Simulation summary

orthorhombic MoCoGe (space group Pnma, No. 62), (001) surface, 13.9 Å thick by DFT (PBEsol) => vacuum work function 4.46 eV
tetragonal Ta3Ni4 (space group I4/mmm, No. 139), (100) surface, 7.8 Å thick by DFT (r2SCAN) => vacuum work function 4.05 eV
anticotunnite Mg2Si, (010) surface, 6.3 Å thick by DFT (r2SCAN) (remark: doubtful) => vacuum work function 4.34 eV
FeCo4 (space group I4/m), (101) surface, 7.6 Å film by hybrid DFT (HSE06) => vacuum work function 4.22 eV
TiWB2 (space group Amm2), (110) surface, 5.5 Å film by MS-B86bl => vacuum work function 4.21 eV
Sc3RhCu2, (10-10) slab, roughly 8 Å in thickness, a {211} face of the cubic parent, outermost copper substituted with nickel by DFT (r2SCAN) => vacuum work function 3.31 eV
TiTaZnC, (11-20) film, about 9 Å thick (on the ordered crystal's own axes), with Zr for the outermost Ti by HSE12s+SOC => vacuum work function 2.93 eV
hexagonal Sc3NiAl3Si2 (space group P-62m, No. 189), (10-10) surface, 5.7 Å thick by DFT (LDA) => vacuum work function 3.81 eV